orthorhombic BaZnTe2O7 (Ama2), -2% biaxial strain in the (001) plane; GGA-PBEsol (remark: without LO-TO splitting); highest-frequency Γ mode without LO–TO splitting 780 cm-1
rhombohedral Nb3ReS8 (R3m); vdW-DF3-opt2; volume 18.5 Å^3/atom
orthorhombic Al2B3N5 (Imm2), at 9 GPa; r2SCAN meta-GGA; longest center-to-vertex distance in the N coordination polyhedron 1.646 Å; volume change -2.867 %
rhombohedral SnGeS3 (R-3); rVV10; shear modulus (VRH average) 15.63 GPa; isotropic Young's modulus in the Voigt–Reuss–Hill (VRH) scheme 41.00 GPa; elastic modulus C11 84.77 GPa; elastic modulus C12 46.23 GPa; elastic modulus C13 28.02 GPa
ZnAlAsSe (R3m); BEEF-vdW; volume 23.9 Å^3/atom
tetragonal SrAlLaIn (P4mm); HSE06 hybrid DFT (remark: doubtful); average vF 5.717 10⁵ m/s
tetragonal ordered Ta1.75Nb0.25Pt (I4mm); GGA-PBEsol; volume 16.8 Å^3/atom
Bi2SO6 (C2/c); MACE-MPA-0+D3(BJ) (machine-learned potential); bulk modulus K 133 GPa
rhombohedral SbAlO3 (R3m); GGA-PBEsol; volume 11.3 Å^3/atom
tetragonal O (oxygen) (P42/mnm), at 1.5 GPa; r2SCAN+D3(BJ); largest local magnetic moment (spin contribution) 0.658 μB
orthorhombic Al4NPAs2 (Amm2); PET-MAD-S 1.6 (machine-learned potential); bulk modulus K 87 GPa
tetragonal CaRuSi2 (P4/mmm); GGA-PBEsol; orientation-averaged ρλ product 14.03 10⁻¹⁶ Ω m²; in-plane ρ0 × λ (⊥ c) 13.89 10⁻¹⁶ Ω m²; c-axis resistivity scaling figure of merit (ρ0λ) 14.31 10⁻¹⁶ Ω m²; Poisson's ratio (Hill) 0.272; longitudinal sound speed in the polycrystalline material 6.258 km/s; aggregate shear-wave velocity VS 3.505 km/s